Simulation summary

According to DFT (PBE), zirconium germanate (Pmmn, no. 59) has a me* of 0.28 m_e. According to r²SCAN+rVV10, Sn2GeSiO8 (Pm, no. 6) (+1.5% equibiaxial strain in (001), other strain components zero) has a me* of 0.22 m_e. According to DFT (PBEsol), KAlGeO4 (P31c, no. 159) (at the lattice parameters of KAlSiO4) has a me* of 0.46 m_e. At the DFT (PBE) level, trirutile magnesium tantalate (uniaxially strained by -0.8% along [001]) (remark: doubtful: the k-points may have missed a band edge, or a crossing of bands) shows a me* of 1.32 m_e. According to GFN1-xTB (tight binding), SnSi3C4 (P-43m) (-1.6% uniaxial strain along [111]) has a me* of 0.52 m_e. At the mBJ level, titanium dioxide (P3121, no. 152) (uniaxially strained by +1% along [11-20]) shows a me* of 1.37 m_e. As measured, unstrained TiO2 (anatase, I41/amd) has an electron mass of 1 m_e (approximate). At the r²SCAN+rVV10 level, the hafnium zirconium sulfide HfZr3S8 (P-42m, no. 111) shows a me* of 0.51 m_e. At the DFT (PBEsol) level, Ca4GeN4 (P21/c) (-1.5% biaxial strain in the (010) plane) shows a me* of 0.36 m_e. At the BLYP level, SrAgSCl (P4/nmm) shows a me* of 0.29 m_e. According to mBJ, Mg2SnGeN4 (Pc, no. 7) (+2% equibiaxial strain in (001), other strain components zero) has a me* of 0.29 m_e. According to vdW-DF-cx, the barium strontium zirconium oxide Ba2SrZr3O9 (P4/mmm, no. 123) has a me* of 0.49 m_e. At the GLLB-SC level, a free-standing 2D crystal of SnGeSe2 (both in-plane lattice constants changed by +2.4%) shows a me* of 0.26 m_e. According to PW91, cadmium fluoride (P42/mnm, no. 136) has a me* of 0.43 m_e. In the lab, CdF2 (Fm-3m) shows an electron mass of 0.4 m_e. At the GLLB-SC level, Cd4S3Se (P-43m, no. 215) shows a me* of 0.14 m_e. According to DFT (PBEsol), Cs2LiGaCl6 (R-3m) (on the lattice of Cs2LiScCl6) has a me* of 0.75 m_e. According to DFT-LDA, B3PSb2 (P3m1, no. 156) (ε_biax = +2% in the (0001) plane) has a me* of 0.36 m_e.